First-principles data

We ran r2SCAN+rVV10 on Li$_{2}$CsAs [Pmmn, orthorhombic] and found that its quadrupole coupling size (Li) is 0.299 MHz, its highest NQR line (Li) is 0.150 MHz, its field gradient Vzz (As) is 5.46 ×10²¹ V/m², its field gradient's asymmetry (As) is 0.47, its quadrupole coupling size (As) is 41.1 MHz and its highest NQR line (As) is 21.3 MHz.

When BiTi$_{4}$Hf [C2/m, monoclinic] is calculated with DFT (r2SCAN), the quadrupole coupling size (Bi) is 80.0 MHz and the highest NQR line (Bi) is 13.3 MHz.

When Mg2PdAl6 [P-3m1] is calculated with DFT (r2SCAN), the quadrupole coupling size (Pd) is 45.9 MHz, the highest NQR line (Pd) is 13.8 MHz, the field gradient Vzz (Al) is 0.87 ×10²¹ V/m², the field gradient's asymmetry (Al) is 0.42, the quadrupole coupling size (Al) is 3.08 MHz and the highest NQR line (Al) is 0.895 MHz.

We ran DFT (r2SCAN) on ordered Sr$_{0.5}$Ca$_{0.5}$Sn$_{3}$ [R-3m, rhombohedral] and found that its quadrupole coupling size (Ca) is 0.231 MHz and its highest NQR line (Ca) is 0.050 MHz.

When CoNi2Sb6 [P-31m] is calculated with DFT (r2SCAN), the quadrupole coupling size (Ni) is 4.58 MHz, the highest NQR line (Ni) is 2.29 MHz, the field gradient Vzz (Sb) is 19.6 ×10²¹ V/m², the field gradient's asymmetry (Sb) is 0.40, the quadrupole coupling size (Sb) is 257 MHz and the highest NQR line (Sb) is 75.0 MHz.

We ran DFT (r2SCAN) on Pt$_{14}$PdGe [Cmmm, orthorhombic] and found that its quadrupole coupling size (Ge) is 20.0 MHz and its highest NQR line (Ge) is 3.33 MHz.

We ran r2SCAN+rVV10 on ordered Sr$_{0.5}$Ca$_{0.5}$Te [R-3m, rhombohedral] and found that its quadrupole coupling size (Ca) is 0.153 MHz, its highest NQR line (Ca) is 0.033 MHz, its field gradient Vzz (Te) is -0.128 ×10²¹ V/m² and its field gradient's asymmetry (Te) is 0.00.

We ran DFT (r2SCAN) on Sn$_{4}$VHf [I4/mcm, tetragonal] and found that its quadrupole coupling size (V) is 3.06 MHz, its highest NQR line (V) is 0.656 MHz, its field gradient Vzz (Sn) is -20.6 ×10²¹ V/m² and its field gradient's asymmetry (Sn) is 0.21.

When Nb$_{6}$ScKCl$_{18}$ [R3, rhombohedral] is calculated with DFT (r2SCAN), the quadrupole coupling size (Sc) is 1.21 MHz and the highest NQR line (Sc) is 0.260 MHz.

When K$_{4}$H$_{2}$S [I4$_{1}$/amd, tetragonal] is calculated with r2SCAN+rVV10, the quadrupole coupling size (H) is 0.0035 MHz, the highest NQR line (H) is 0.0031 MHz, the field gradient Vzz (S) is -0.21 ×10²¹ V/m², the field gradient's asymmetry (S) is 0.00, the quadrupole coupling size (S) is 0.345 MHz and the highest NQR line (S) is 0.172 MHz.

When Ni$_{3}$Ti$_{2}$Mg [P4/mmm, tetragonal] is calculated with DFT (r2SCAN), the quadrupole coupling size (Ti) is 5.31 MHz and the highest NQR line (Ti) is 1.14 MHz.

When BaNiSe2 [P4/nmm] is calculated with DFT (r2SCAN), the quadrupole coupling size (Ni) is 11.2 MHz and the highest NQR line (Ni) is 5.59 MHz.

When Co$_{2}$La$_{8}$N [C2/m, monoclinic] is calculated with DFT (r2SCAN), the quadrupole coupling size (N) is 0.371 MHz and the highest NQR line (N) is 0.289 MHz.

We ran DFT (r2SCAN) on RuLa$_{3}$Ba [C2/m, monoclinic] and found that its quadrupole coupling size (Ru) is 81.5 MHz and its highest NQR line (Ru) is 22.1 MHz.

When Mg$_{2}$Li$_{3}$SbS$_{6}$ [C2/m, monoclinic] is calculated with DFT (r2SCAN), the quadrupole coupling size (Sb) is 10.2 MHz and the highest NQR line (Sb) is 3.01 MHz.

When PaAlCoO$_{6}$ [P312, trigonal] is calculated with r2SCAN+U, the quadrupole coupling size (Al) is 1.46 MHz, the highest NQR line (Al) is 0.438 MHz, the field gradient Vzz (O) is 8.45 ×10²¹ V/m², the field gradient's asymmetry (O) is 0.54, the quadrupole coupling size (O) is 5.23 MHz and the highest NQR line (O) is 1.49 MHz.